Computed values

crystal; case; functional; remark; Mo 3d5/2 core-level binding energy (CLBE, Fermi-level reference, aligned to one measured peak) [eV]; Mo 3d5/2 core-level shift with respect to the substrate line [eV]; ΔBE_initial(Mo 3d5/2) vs. substrate peak [eV]; final-state contribution to the Mo 3d5/2 core-level shift relative to the substrate peak [eV]
clean (110) surface of molybdenum; "surface Mo atom (bonded to 10 Mo, and to S of the adsorbate; level with the adsorbate-free surface's top heavy atom) beside intact adsorbed SO2, 0.89 nm⁻² coverage"; r²SCAN ΔSCF on r²SCAN+rVV10 geometries; at best metastable, as a reacted form is lower; 227.48; -0.42; -0.33; -0.09